N on O's site in a stack of amorphous HfO2 between TiN(001) electrodes, 8.6 Å from the electrode's outer plane at interface 1, in the amorphous HfO2, at a site bonded to 3 Hf, 8.6×10¹³ per cm² by r2SCAN (remark: one site in one model) -> formal charge state of the defect at the electrode's EF -1 e, electrons donated by the defect to the electrode (Bader) -0.43, Bader charge on N -1.72 e, distance from the N atom to its nearest bonded neighbour, Hf 2 Å